DFT results

- Nb₂Ti₃N₅ (space group C2/m, #12), substitutional sulfur on the nitrogen site (site 3 of 3), 1 in 15: DFT-PBEsol substitution energy E_sub 2.52 eV
- Sn₂CdAu (space group P-3m1, #164), substitutional indium on the cadmium site, 1 in 9: MACE-MPA-0 (machine-learned potential) substitution energy E_sub 0.10 eV
- Ga₂AsSb (space group P3m1, #156), substitutional germanium on the antimony site, 1 in 9: SevenNet-0+D3(BJ) (machine-learned potential) substitution energy E_sub 0.16 eV
- BiSb3Se3Te3 (space group Cm), P substituting for Se (next to 3 Sb), 1 in 9: PBE+D3(BJ) substitution energy E_sub 1.17 eV